DFT results

At the rev-vdW-DF2 level, the reaction MoBr4(g) + NH3(g) → MoN(s) + 2 Br2(g) + 3/2 H2(g) (remark: this method missed its lab check, putting depositions too far uphill) shows a reaction energy without zero-point or thermal corrections of 2.29 eV, a free energy of reaction, ΔG_r, at 200 °C and a partial pressure of 1 bar for each gas of 1.39 eV, a free energy of reaction, ΔG_r, at 300 °C and a partial pressure of 1 bar for each gas of 1.27 eV and a free energy of reaction, ΔG_r, at 400 °C and a partial pressure of 1 bar for each gas of 1.15 eV. At the optB88-vdW//rev-vdW-DF2 level, the reaction 2 Cu(s) + N2O(g) → Cu2O(s) + N2(g) (remark: not checked against measurements) shows a reaction energy without zero-point or thermal corrections of -1.97 eV, a free energy of reaction, ΔG_r, at 200 °C and a partial pressure of 1 bar for each gas of -2.03 eV, a free energy of reaction, ΔG_r, at 300 °C and a partial pressure of 1 bar for each gas of -2.03 eV and a free energy of reaction, ΔG_r, at 400 °C and a partial pressure of 1 bar for each gas of -2.04 eV. According to optB88-vdW//rev-vdW-DF2, the reaction Ni(Me-amd)2(g) + 15 O3(g) → Ni(s) + 4 CO2(g) + 4 HCN(g) + 15 O2(g) + 7 H2O(g) (Me-amd: N,N'-dimethylacetamidinate) (remark: this method missed its lab check, putting depositions too far uphill) has a reaction energy without zero-point or thermal corrections of -46.57 eV, a free energy of reaction, ΔG_r, at 200 °C and a partial pressure of 1 bar for each gas of -56.59 eV, a free energy of reaction, ΔG_r, at 300 °C and a partial pressure of 1 bar for each gas of -58.64 eV and a free energy of reaction, ΔG_r, at 400 °C and a partial pressure of 1 bar for each gas of -60.65 eV. At the rev-vdW-DF2 level, the reaction 5 Ti(N(CH3)2)4(g) + 3 SiH3N(CH3)2(g) → Ti5Si3(s) + 23 CH3NCH2(g) + 16 H2(g) (remark: this method missed its lab check, putting depositions too far uphill) shows a reaction energy without zero-point or thermal corrections of 30.74 eV, a free energy of reaction, ΔG_r, at 200 °C and a partial pressure of 1 bar for each gas of 6.36 eV, a free energy of reaction, ΔG_r, at 300 °C and a partial pressure of 1 bar for each gas of 2.13 eV and a free energy of reaction, ΔG_r, at 400 °C and a partial pressure of 1 bar for each gas of -2.14 eV. According to optB88-vdW//rev-vdW-DF2, the reaction W((CH3)3CN)2(N(CH3)2)2(g) + CH3CH(CH3)OH(g) → W(s) + 2 CH3C(CH3)NH(g) + CH3C(CH3)O(g) + 2 CH3NCH2(g) + 2 CH4(g) (remark: this method missed its lab check, putting depositions too far uphill) has a reaction energy without zero-point or thermal corrections of 3.27 eV, a free energy of reaction, ΔG_r, at 200 °C and a partial pressure of 1 bar for each gas of -1.06 eV, a free energy of reaction, ΔG_r, at 300 °C and a partial pressure of 1 bar for each gas of -1.86 eV and a free energy of reaction, ΔG_r, at 400 °C and a partial pressure of 1 bar for each gas of -2.66 eV. According to r2SCAN+rVV10//rev-vdW-DF2, the reaction Ta(N(CH3)2)5(g) + 31/9 [Al(CH3)2Cl]2(g) + 2 H2(g) → Al3Ta(s) + 4/9 Al(CH3)3(g) + 31/9 Al(CH3)Cl2(g) + 5 CH3NCH2(g) + 9 CH4(g) (remark: this method missed its lab check, putting depositions too far uphill) has a reaction energy without zero-point or thermal corrections of 5.39 eV, a free energy of reaction, ΔG_r, at 200 °C and a partial pressure of 1 bar for each gas of -2.74 eV, a free energy of reaction, ΔG_r, at 300 °C and a partial pressure of 1 bar for each gas of -4.35 eV and a free energy of reaction, ΔG_r, at 400 °C and a partial pressure of 1 bar for each gas of -5.92 eV. According to rev-vdW-DF2, the reaction 5/3 Al(CH3CH(CH2)CH3)3(g) + Co(tmeda)Cl2(g) → CoAl(s) + 2/3 AlCl3(g) + tmeda(g) + 5 CH3C(CH2)CH3(g) + 5/2 H2(g) (tmeda: tetramethylethylenediamine) (remark: this method missed its lab check, putting depositions too far uphill) has a reaction energy without zero-point or thermal corrections of 0.84 eV, a free energy of reaction, ΔG_r, at 200 °C and a partial pressure of 1 bar for each gas of -4.46 eV, a free energy of reaction, ΔG_r, at 300 °C and a partial pressure of 1 bar for each gas of -5.39 eV and a free energy of reaction, ΔG_r, at 400 °C and a partial pressure of 1 bar for each gas of -6.33 eV. According to RPBE//rev-vdW-DF2, the reaction Cu(acac)2(g) + 3/2 [AlI3]2(g) + 5/2 H2(g) → CuAl(s) + 2 Al(acac)I2(g) + 5 HI(g) (acac: acetylacetonate) (remark: this method missed its lab check, putting depositions too far uphill) has a reaction energy without zero-point or thermal corrections of 0.18 eV, a free energy of reaction, ΔG_r, at 200 °C and a partial pressure of 1 bar for each gas of -1.35 eV, a free energy of reaction, ΔG_r, at 300 °C and a partial pressure of 1 bar for each gas of -1.63 eV and a free energy of reaction, ΔG_r, at 400 °C and a partial pressure of 1 bar for each gas of -1.91 eV. At the rev-vdW-DF2 level, the reaction ScSi(s) + SiHCl3(g) → ScCl3(s) + 2 Si(s) + 1/2 H2(g) (remark: not checked against measurements) shows a reaction energy without zero-point or thermal corrections of -2.81 eV, a free energy of reaction, ΔG_r, at 200 °C and a partial pressure of 1 bar for each gas of -2.22 eV, a free energy of reaction, ΔG_r, at 300 °C and a partial pressure of 1 bar for each gas of -2.10 eV and a free energy of reaction, ΔG_r, at 400 °C and a partial pressure of 1 bar for each gas of -1.99 eV. According to rev-vdW-DF2, the reaction MoO2(acac)2(g) + 3 BH3(g) → Mo(s) + 2 CH2CCHCCH(g) + 3 BH2OH(g) + 3 H2O(g) (acac: acetylacetonate) (remark: this method missed its lab check, putting depositions too far uphill) has a reaction energy without zero-point or thermal corrections of 4.14 eV, a free energy of reaction, ΔG_r, at 200 °C and a partial pressure of 1 bar for each gas of 0.58 eV, a free energy of reaction, ΔG_r, at 300 °C and a partial pressure of 1 bar for each gas of -0.15 eV and a free energy of reaction, ΔG_r, at 400 °C and a partial pressure of 1 bar for each gas of -0.87 eV. According to rev-vdW-DF2, the reaction Ta(CH3)3Cl2(g) + (CH3)3CNH2(g) → TaN(s) + 5/4 CH2CCH2(g) + 13/4 CH4(g) + 2 HCl(g) (remark: this method missed its lab check, putting depositions too far uphill) has a reaction energy without zero-point or thermal corrections of 0.61 eV, a free energy of reaction, ΔG_r, at 200 °C and a partial pressure of 1 bar for each gas of -2.46 eV, a free energy of reaction, ΔG_r, at 300 °C and a partial pressure of 1 bar for each gas of -3.01 eV and a free energy of reaction, ΔG_r, at 400 °C and a partial pressure of 1 bar for each gas of -3.55 eV. At the r2SCAN+rVV10//rev-vdW-DF2 level, the reaction Pt(MeCp)(CH3)3(g) + 18 N2O(g) → Pt(s) + 9 CO2(g) + 8 H2(g) + 18 N2(g) (remark: this method missed its lab check, putting depositions too far uphill) shows a reaction energy without zero-point or thermal corrections of -42.02 eV, a free energy of reaction, ΔG_r, at 200 °C and a partial pressure of 1 bar for each gas of -54.40 eV, a free energy of reaction, ΔG_r, at 300 °C and a partial pressure of 1 bar for each gas of -56.52 eV and a free energy of reaction, ΔG_r, at 400 °C and a partial pressure of 1 bar for each gas of -58.70 eV.